Relaxed structures from a DFT study of Cd on Si's site at the 30° Shockley partial in Si (Fd-3m)

They can include metastable forms and reference structures, such as a clean host or a free molecule. Learned potentials proposed many of the starting structures, and made any amorphous part.

The defect in the perfect supercell (CdSi575, charge +2), relaxed in r2SCAN:
576
Lattice="20.0042 -18.8602 0 20.0042 18.8602 0 0 0 15.3993" pbc="T T T"
Si 20.003 -16.503 -0.001
Si 22.227 -15.721 0.001
Si 22.221 -13.364 0.004
Si 17.782 -12.572 0
Si 24.444 -12.582 0.007
Si 17.779 -10.214 0.001
Si 24.436 -10.225 0.011
Si 20.003 -9.43 0.004
Si 26.659 -9.44 0.016
Si 13.336 -7.071 -0.001
Si 19.999 -7.072 0.004
Si 26.613 -7.083 0.041
Si 15.557 -6.286 0.001
Si 22.222 -6.286 0.008
Si 15.558 -3.928 0.001
Si 22.223 -3.929 0.004
Si 28.886 -3.934 -0.001
Si 11.113 -3.145 0
Si 17.78 -3.143 0.002
Si 24.445 -3.143 0.005
Si 11.113 -0.787 0.001
Si 17.781 -0.785 0.001
Si 24.447 -0.785 0.001
Si 6.668 -0.006 0
Si 13.335 -0.002 0.001
Si 20.003 0.001 0.001
Si 26.669 0 -0.001
Si 6.664 2.351 0.003
Si 13.335 2.357 0.003
Si 20.004 2.358 -0.001
Si 8.888 3.132 0.005
Si 15.557 3.141 0
Si 8.882 5.488 0.009
Si 15.559 5.5 0.001
Si 11.106 6.268 0.011
Si 11.097 8.624 0.023
Si 13.332 9.38 0.024
Si 28.827 -6.295 0.057
Si 13.367 11.703 0.166
Si 18.893 -15.716 1.923
Si 18.89 -13.359 1.926
Si 25.555 -13.366 1.932
Si 14.447 -12.572 1.923
Si 21.113 -12.576 1.928
Si 14.447 -10.214 1.923
Si 21.107 -10.219 1.931
Si 27.771 -10.226 1.94
Si 10.002 -9.431 1.921
Si 16.669 -9.429 1.926
Si 23.329 -9.433 1.936
Si 10.004 -7.073 1.921
Si 16.668 -7.071 1.927
Si 23.31 -7.077 1.943
Si 12.225 -6.287 1.923
Si 18.89 -6.286 1.93
Si 5.557 -3.931 1.92
Si 12.225 -3.929 1.924
Si 18.891 -3.928 1.928
Si 25.554 -3.93 1.931
Si 32.233 -3.93 1.919
Si 7.78 -3.147 1.923
Si 14.447 -3.144 1.926
Si 21.113 -3.142 1.929
Si 27.779 -3.145 1.928
Si 34.452 -3.14 1.918
Si 1.112 -0.786 1.921
Si 7.779 -0.79 1.925
Si 14.447 -0.785 1.926
Si 21.114 -0.785 1.926
Si 27.78 -0.786 1.924
Si 34.454 -0.782 1.919
Si 3.335 -0.003 1.923
Si 10.001 -0.006 1.927
Si 16.669 -0.001 1.926
Si 23.336 0.001 1.925
Si 30.002 0.001 1.921
Si 36.677 0.003 1.919
Si 3.332 2.354 1.926
Si 10 2.35 1.93
Si 16.67 2.357 1.926
Si 23.337 2.358 1.923
Si 30.007 2.362 1.917
Si 36.675 2.36 1.922
Si 5.555 3.137 1.928
Si 12.222 3.132 1.93
Si 18.892 3.143 1.924
Si 25.559 3.143 1.922
Si 32.229 3.144 1.919
Si 12.222 5.489 1.936
Si 18.893 5.5 1.922
Si 25.56 5.501 1.92
Si 32.229 5.504 1.92
Si 7.773 6.277 1.934
Si 14.448 6.259 1.935
Si 21.115 6.287 1.921
Si 27.782 6.287 1.919
Si 21.116 8.644 1.918
Si 27.784 8.645 1.919
Si 9.989 9.419 1.943
Si 16.665 9.428 1.916
Si 23.338 9.43 1.919
Si 16.667 11.786 1.916
Si 23.34 11.787 1.916
Si 18.894 12.577 1.91
Si 25.562 12.573 1.919
Si 18.893 14.933 1.916
Si 21.118 15.717 1.918
Si 29.984 -7.086 1.956
Si 25.523 -6.287 1.959
Si 32.205 -6.291 1.971
Si 14.454 8.611 1.954
Si 20.004 -16.502 3.848
Si 15.558 -13.357 3.847
Si 17.78 -12.572 3.85
Si 11.113 -10.214 3.846
Si 13.336 -9.429 3.848
Si 13.336 -7.071 3.849
Si 8.893 -6.288 3.845
Si 8.892 -3.931 3.847
Si 35.565 -3.924 3.841
Si 4.447 -3.144 3.845
Si 11.114 -3.146 3.849
Si 31.113 -3.141 3.84
Si 4.446 -0.788 3.847
Si 31.118 -0.782 3.842
Si 37.788 -0.783 3.843
Si 0.002 0.001 3.845
Si 6.669 -0.004 3.85
Si 26.669 0 3.85
Si 33.34 0.004 3.842
Si 20.004 2.357 3.849
Si 26.671 2.358 3.847
Si 33.341 2.361 3.844
Si 22.226 3.143 3.848
Si 28.892 3.144 3.843
Si 35.563 3.146 3.845
Si 22.227 5.5 3.845
Si 28.895 5.503 3.843
Si 17.781 6.285 3.847
Si 24.449 6.286 3.845
Si 31.117 6.288 3.845
Si 17.782 8.644 3.846
Si 24.451 8.643 3.843
Si 20.004 9.431 3.842
Si 26.673 9.43 3.844
Si 20.006 11.787 3.839
Si 26.677 11.787 3.842
Si 15.553 12.579 3.835
Si 22.229 12.575 3.839
Si 22.228 14.931 3.842
Si 17.784 15.72 3.841
Si 22.227 -15.718 3.85
Si 22.224 -13.362 3.853
Si 24.446 -12.577 3.856
Si 17.778 -10.215 3.852
Si 24.442 -10.221 3.859
Si 20 -9.43 3.855
Si 26.664 -9.434 3.863
Si 19.992 -7.073 3.859
Si 26.658 -7.077 3.868
Si 15.558 -6.285 3.852
Si 22.211 -6.285 3.866
Si 28.879 -6.289 3.875
Si 15.558 -3.928 3.851
Si 22.223 -3.929 3.855
Si 28.892 -3.931 3.852
Si 17.78 -3.142 3.853
Si 24.446 -3.141 3.856
Si 11.114 -0.789 3.851
Si 17.781 -0.785 3.851
Si 24.447 -0.785 3.852
Si 13.336 -0.004 3.852
Si 20.003 0 3.851
Si 6.667 2.353 3.852
Si 13.336 2.353 3.855
Si 8.889 3.137 3.854
Si 15.559 3.133 3.854
Si 8.887 5.494 3.858
Si 15.564 5.489 3.861
Si 11.109 6.278 3.858
Si 11.106 8.635 3.865
Si 13.327 9.423 3.858
Si 13.336 11.779 3.878
Si 18.894 -15.715 5.772
Si 18.892 -13.358 5.774
Si 25.559 -13.362 5.779
Si 14.447 -12.57 5.772
Si 21.114 -12.574 5.777
Si 14.446 -10.213 5.773
Si 21.112 -10.217 5.779
Si 27.779 -10.22 5.785
Si 10.002 -9.43 5.771
Si 16.669 -9.428 5.776
Si 23.334 -9.431 5.783
Si 10.002 -7.072 5.771
Si 16.666 -7.071 5.779
Si 23.333 -7.074 5.785
Si 30.001 -7.075 5.793
Si 12.224 -6.287 5.774
Si 18.887 -6.284 5.783
Si 25.554 -6.286 5.791
Si 32.218 -6.279 5.773
Si 5.559 -3.93 5.769
Si 12.224 -3.929 5.775
Si 18.891 -3.927 5.778
Si 25.559 -3.929 5.78
Si 32.23 -3.923 5.763
Si 7.782 -3.145 5.772
Si 14.446 -3.144 5.776
Si 21.113 -3.141 5.779
Si 27.782 -3.143 5.778
Si 34.453 -3.137 5.763
Si 1.115 -0.784 5.769
Si 7.78 -0.788 5.774
Si 14.447 -0.786 5.778
Si 21.114 -0.785 5.777
Si 27.783 -0.785 5.774
Si 34.454 -0.78 5.765
Si 3.337 0 5.772
Si 10.002 -0.003 5.776
Si 16.67 -0.003 5.778
Si 23.336 0.002 5.776
Si 30.003 0.006 5.764
Si 36.677 0.004 5.767
Si 3.334 2.357 5.774
Si 10.001 2.354 5.779
Si 16.672 2.354 5.779
Si 23.337 2.358 5.773
Si 30.006 2.363 5.767
Si 36.676 2.362 5.769
Si 5.557 3.141 5.777
Si 12.223 3.139 5.779
Si 18.893 3.143 5.774
Si 25.559 3.144 5.771
Si 32.228 3.148 5.767
Si 12.223 5.496 5.783
Si 18.895 5.5 5.772
Si 25.56 5.501 5.77
Si 32.229 5.505 5.77
Si 7.777 6.283 5.782
Si 14.445 6.282 5.778
Si 21.117 6.286 5.77
Si 27.782 6.288 5.768
Si 14.448 8.639 5.782
Si 21.118 8.643 5.767
Si 27.784 8.646 5.769
Si 9.996 9.427 5.786
Si 16.667 9.433 5.768
Si 23.34 9.43 5.767
Si 16.678 11.79 5.758
Si 23.348 11.786 5.761
Si 18.899 12.578 5.761
Si 25.568 12.573 5.765
Si 18.898 14.935 5.764
Si 21.121 15.72 5.767
Si 20.007 -16.5 7.696
Si 22.229 -15.716 7.699
Si 15.56 -13.354 7.696
Si 22.227 -13.359 7.701
Si 17.782 -12.57 7.698
Si 24.449 -12.575 7.704
Si 11.113 -10.213 7.696
Si 17.781 -10.213 7.7
Si 24.448 -10.218 7.706
Si 13.335 -9.428 7.698
Si 20.004 -9.428 7.703
Si 26.67 -9.431 7.709
Si 13.334 -7.07 7.7
Si 20.002 -7.072 7.706
Si 26.672 -7.074 7.714
Si 8.891 -6.288 7.696
Si 15.556 -6.285 7.703
Si 22.226 -6.284 7.708
Si 28.895 -6.285 7.72
Si 8.891 -3.93 7.698
Si 15.558 -3.927 7.702
Si 22.226 -3.928 7.704
Si 28.897 -3.928 7.704
Si 35.572 -3.921 7.683
Si 4.451 -3.142 7.694
Si 11.113 -3.145 7.7
Si 17.78 -3.143 7.703
Si 24.448 -3.142 7.704
Si 31.116 -3.132 7.683
Si 4.449 -0.785 7.696
Si 11.113 -0.787 7.701
Si 17.782 -0.785 7.703
Si 24.448 -0.785 7.7
Si 31.119 -0.774 7.687
Si 37.792 -0.78 7.69
Si 0.006 0.004 7.694
Si 6.671 -0.001 7.699
Si 13.335 -0.001 7.702
Si 20.003 0.002 7.701
Si 26.669 0.001 7.698
Si 33.342 0.008 7.688
Si 6.669 2.356 7.701
Si 13.335 2.358 7.704
Si 20.004 2.359 7.7
Si 26.671 2.359 7.696
Si 33.343 2.366 7.691
Si 8.891 3.141 7.702
Si 15.558 3.14 7.702
Si 22.226 3.145 7.698
Si 35.565 3.149 7.693
Si 28.891 3.151 7.689
Si 8.89 5.499 7.706
Si 15.562 5.5 7.701
Si 22.227 5.501 7.696
Si 28.894 5.508 7.693
Si 11.112 6.285 7.706
Si 17.782 6.287 7.696
Si 24.449 6.287 7.695
Si 31.117 6.29 7.694
Si 11.112 8.643 7.708
Si 17.785 8.644 7.692
Si 24.45 8.644 7.694
Si 13.332 9.434 7.704
Si 20.008 9.432 7.691
Si 26.673 9.429 7.694
Si 13.347 11.792 7.668
Si 20.03 11.788 7.675
Si 26.673 11.787 7.694
Si 15.567 12.582 7.681
Si 22.245 12.576 7.684
Si 22.234 14.933 7.69
Si 17.79 15.723 7.688
Si 18.897 -15.712 9.62
Si 18.894 -13.355 9.623
Si 25.561 -13.361 9.628
Si 14.449 -12.569 9.62
Si 21.117 -12.572 9.625
Si 14.447 -10.212 9.623
Si 21.114 -10.215 9.628
Si 27.783 -10.218 9.632
Si 10.001 -9.43 9.621
Si 16.671 -9.427 9.625
Si 23.338 -9.43 9.63
Si 10.001 -7.072 9.622
Si 16.668 -7.07 9.626
Si 23.336 -7.075 9.636
Si 30.019 -7.074 9.643
Si 12.223 -6.287 9.624
Si 18.891 -6.285 9.629
Si 25.561 -6.284 9.635
Si 32.239 -6.274 9.577
Si 5.558 -3.929 9.62
Si 12.224 -3.928 9.625
Si 18.892 -3.927 9.627
Si 25.561 -3.928 9.63
Si 32.24 -3.914 9.6
Si 7.781 -3.144 9.623
Si 14.446 -3.143 9.626
Si 21.114 -3.142 9.628
Si 27.785 -3.143 9.628
Si 34.461 -3.131 9.606
Si 1.119 -0.781 9.617
Si 7.781 -0.787 9.624
Si 14.447 -0.785 9.627
Si 21.115 -0.784 9.626
Si 27.782 -0.783 9.623
Si 34.459 -0.773 9.609
Si 3.341 0.002 9.621
Si 10.003 -0.002 9.626
Si 16.669 0 9.627
Si 23.337 0.002 9.625
Si 29.998 0.02 9.601
Si 36.682 0.008 9.614
Si 3.337 2.359 9.623
Si 10.002 2.357 9.627
Si 16.671 2.358 9.627
Si 23.337 2.359 9.623
Si 30.004 2.376 9.614
Si 36.679 2.365 9.617
Si 5.559 3.143 9.625
Si 12.224 3.143 9.629
Si 18.892 3.145 9.624
Si 25.559 3.145 9.621
Si 32.23 3.15 9.615
Si 12.224 5.504 9.631
Si 18.894 5.502 9.623
Si 25.56 5.502 9.62
Si 32.23 5.509 9.619
Si 7.779 6.285 9.63
Si 14.447 6.284 9.627
Si 21.116 6.288 9.62
Si 27.782 6.287 9.62
Si 14.452 8.646 9.624
Si 21.118 8.645 9.618
Si 27.783 8.645 9.62
Si 10 9.43 9.632
Si 16.674 9.436 9.618
Si 23.339 9.431 9.618
Si 16.726 11.794 9.578
Si 23.342 11.788 9.617
Si 18.934 12.581 9.596
Si 25.563 12.573 9.619
Si 18.907 14.937 9.609
Si 21.127 15.723 9.615
Si 13.446 11.798 11.397
Si 20.008 -16.497 11.545
Si 22.232 -15.715 11.548
Si 15.56 -13.352 11.545
Si 17.785 -12.57 11.548
Si 11.113 -10.214 11.546
Si 13.336 -9.43 11.548
Si 13.335 -7.071 11.549
Si 8.891 -6.287 11.547
Si 8.891 -3.929 11.547
Si 35.583 -3.914 11.522
Si 4.448 -3.143 11.545
Si 11.113 -3.145 11.549
Si 31.11 -3.106 11.506
Si 4.447 -0.786 11.546
Si 24.448 -0.784 11.55
Si 37.797 -0.774 11.537
Si 31.115 -0.743 11.524
Si 0.011 0.006 11.542
Si 6.67 -0.002 11.549
Si 26.67 0.002 11.547
Si 33.347 0.01 11.534
Si 20.004 2.359 11.549
Si 26.67 2.36 11.546
Si 33.344 2.372 11.539
Si 22.226 3.145 11.547
Si 28.892 3.145 11.544
Si 35.569 3.15 11.542
Si 22.226 5.502 11.546
Si 28.894 5.504 11.545
Si 17.781 6.288 11.547
Si 24.448 6.288 11.545
Si 31.117 6.287 11.545
Si 17.785 8.646 11.543
Si 24.449 8.645 11.544
Si 20.006 9.432 11.542
Si 26.671 9.43 11.544
Si 20.01 11.789 11.539
Si 26.673 11.788 11.545
Si 15.624 12.585 11.493
Si 22.232 12.575 11.543
Si 22.23 14.932 11.543
Si 17.799 15.728 11.534
Si 22.226 -13.358 11.55
Si 24.451 -12.575 11.553
Si 17.781 -10.212 11.55
Si 24.447 -10.217 11.556
Si 20.005 -9.428 11.552
Si 26.675 -9.434 11.559
Si 20.001 -7.071 11.554
Si 26.672 -7.076 11.566
Si 15.557 -6.286 11.551
Si 22.225 -6.285 11.556
Si 28.912 -6.286 11.572
Si 15.558 -3.927 11.551
Si 22.225 -3.927 11.553
Si 28.897 -3.926 11.559
Si 17.78 -3.143 11.552
Si 24.448 -3.142 11.553
Si 11.113 -0.786 11.55
Si 17.781 -0.785 11.551
Si 13.335 -0.001 11.552
Si 20.003 0.001 11.55
Si 6.668 2.356 11.55
Si 13.335 2.359 11.553
Si 8.892 3.142 11.552
Si 15.557 3.143 11.552
Si 8.89 5.501 11.555
Si 15.559 5.503 11.552
Si 11.113 6.293 11.557
Si 11.111 8.659 11.56
Si 13.335 9.447 11.554
Si 32.255 -3.737 13.429
Si 18.903 -15.709 13.471
Si 18.894 -13.352 13.474
Si 25.546 -13.374 13.48
Si 14.448 -12.573 13.471
Si 21.119 -12.572 13.476
Si 27.751 -10.251 13.491
Si 14.446 -10.214 13.473
Si 21.113 -10.214 13.478
Si 10.001 -9.431 13.471
Si 16.67 -9.429 13.475
Si 23.339 -9.43 13.481
Si 10.002 -7.072 13.471
Si 16.668 -7.071 13.475
Si 23.332 -7.073 13.482
Si 12.224 -6.287 13.473
Si 18.89 -6.286 13.478
Si 25.559 -6.286 13.488
Cd 32.22 -6.293 13.454
Si 5.558 -3.929 13.47
Si 12.225 -3.928 13.474
Si 18.891 -3.928 13.477
Si 25.556 -3.928 13.479
Si 7.78 -3.145 13.472
Si 14.446 -3.144 13.475
Si 21.113 -3.142 13.477
Si 27.778 -3.142 13.477
Si 34.492 -3.105 13.45
Si 1.112 -0.786 13.469
Si 7.78 -0.787 13.474
Si 14.447 -0.785 13.476
Si 21.114 -0.785 13.475
Si 27.779 -0.783 13.473
Si 34.475 -0.744 13.46
Si 3.335 -0.005 13.472
Si 10.002 -0.002 13.475
Si 16.669 -0.001 13.475
Si 23.336 0.001 13.474
Si 30.003 -0.003 13.466
Si 36.698 0.02 13.464
Si 3.329 2.352 13.474
Si 10.001 2.357 13.477
Si 16.67 2.358 13.475
Si 23.337 2.358 13.473
Si 30.006 2.362 13.469
Si 36.683 2.376 13.468
Si 5.552 3.131 13.476
Si 12.223 3.142 13.477
Si 18.892 3.144 13.474
Si 25.559 3.145 13.471
Si 32.23 3.142 13.468
Si 12.223 5.503 13.48
Si 18.893 5.502 13.472
Si 25.559 5.502 13.47
Si 32.229 5.504 13.47
Si 7.765 6.258 13.483
Si 14.444 6.289 13.476
Si 21.115 6.288 13.471
Si 27.782 6.287 13.47
Si 21.116 8.645 13.469
Si 27.783 8.645 13.47
Si 14.449 8.653 13.476
Si 9.971 9.386 13.495
Si 16.672 9.43 13.469
Si 23.338 9.431 13.469
Si 16.667 11.786 13.455
Si 23.341 11.788 13.468
Si 18.892 12.575 13.463
Si 25.563 12.573 13.47
Si 18.893 14.933 13.464
Si 21.117 15.717 13.467
Si 29.84 -7.149 13.559
Si 15.558 -13.356 15.397
Si 11.113 -10.215 15.395
Si 13.336 -9.43 15.398
Si 8.891 -6.288 15.396
Si 8.891 -3.93 15.397
Si 35.557 -3.923 15.391
Si 31.114 -3.156 15.392
Si 4.446 -3.145 15.395
Si 4.445 -0.788 15.397
Si 31.118 -0.777 15.392
Si 37.788 -0.783 15.393
Si 0.003 0 15.395
Si 33.345 -0.003 15.391
Si 26.67 2.358 15.396
Si 33.341 2.362 15.393
Si 22.225 3.144 15.397
Si 28.892 3.143 15.394
Si 35.566 3.145 15.395
Si 22.226 5.501 15.396
Si 28.894 5.503 15.394
Si 17.781 6.286 15.397
Si 24.448 6.287 15.395
Si 31.117 6.286 15.395
Si 17.783 8.643 15.394
Si 24.45 8.644 15.394
Si 20.004 9.431 15.393
Si 26.672 9.43 15.394
Si 20.005 11.788 15.388
Si 26.674 11.787 15.394
Si 15.541 12.576 15.373
Si 22.229 12.574 15.391
Si 22.227 14.931 15.393
Si 17.782 15.718 15.389
